When an O atom (bonded to 2 In and 2 Zn; 2.63 Å from the defect) at an O vacancy holding two H (charge 0; as two H on metals; the missing O was bonded to 3 In and 1 Zn; nearest metals In at 2.0 Å, In at 2.1 Å, Zn at 2.5 Å, In at 2.6 Å and Zn at 3.2 Å) in amorphous 2:1:3 indium-gallium-zinc oxide is calculated with HSE06 on r²SCAN geometries (remark: such values missed their lab check; a learned potential made the glass), the quadrupole coupling C_Q of ¹⁷O is -2.97 MHz. When a neutral Sc atom on Al's site in H-covered AlN(000-1) surface (H on three top atoms in four, 1.00 nm² cell) is calculated with r²SCAN+rVV10 (remark: its k-points omit Γ, so the gap may be too wide), the highest occupied level of the slab (with Sc in the sixth atomic layer, relative to vacuum) is -4.02 eV and the lowest unoccupied level of the slab (with Sc in the sixth atomic layer, relative to vacuum) is -0.69 eV. When Sn on Hf's site next to Y on Hf's site in monoclinic HfO2 in P21/c (charge 0, spin 1/2, about C1 symmetry, nucleus: O with 3 Hf at 2.05 to 2.13 Å, 2.74 Å from the atom with the most spin) is calculated with PBEsol on HSE06 geometries (remark: the sign means little, as η is near 1), the quadrupole coupling eQVzz/h of ¹⁷O is -0.41 MHz. We ran PBEsol ΔSCF on r²SCAN+rVV10 geometries on an F atom (bonded to S; one of 3 alike) of intact adsorbed SF4 on clean NiSi(010) surface (indexed in Pnma with b as the shortest axis) (coverage 0.89 per nm²) (remark: not checked against measurements; the thin slab distorts; the surface is metastable, as it has a lower form; at best metastable, as a reacted form is lower) and found that its core-level F 1s binding-energy shift (relative to F bonded to S in gaseous SF4, a mean over 3 such atoms, after adding the adsorbate-free surface's work function) is -4.44 eV. When a Cl atom (in BCl2; bonded to B, and to Al of the surface) of reacted BCl3 (split into BCl2 (on Al and O) and Cl (on Al)) on pristine surface of amorphous Al2O3 (coverage 0.90 per nm²) is calculated with PBEsol ΔSCF on r²SCAN+rVV10 geometries (remark: its lab check passed, but had no case like this; one small patch, and a learned potential made the glass; other products may be lower), the core-level Cl 2p3/2 binding energy (from the vacuum level of the adsorbate-free surface, calibrated to one measured line) is 205.82 eV. When an O atom (bonded to 1 H at 1.03 Å and 3 Ga at 1.92 to 2.17 Å; bonded to the added H; 5.6 Å into the β-Ga2O3 from the interface) at an O vacancy with added 2 H (charge +4; 2.5 Å into the β-Ga2O3 from the interface) in a stack of amorphous Al2O3 film on a β-Ga2O3(-201) substrate is calculated with HSE06 (remark: one small model of the interface; the glass has partly ordered; includes a wider rearrangement of the stack; atoms move off their sites; the passivant doesn't stay bonded at the defect), the intrinsic-atomic-orbital (IAO) charge of O (ground state) is -0.66 e. We ran r²SCAN+rVV10 on MeOH adsorbed on GaN(10-10), with one OH on each top Ga and one H on each top N (coverage 1.01 per nm², intact) (remark: not checked against measurements) and found that its adsorption energy (negative if bound) is -0.76 eV. When gaseous GaI3 (name: gallium triiodide) is calculated with binary-encounter-Bethe (BEB) theory on G0W0 levels//ωB97X-D3(BJ) (remark: not checked against measurements), the electron energy at the peak of the ionization cross section is 55 eV.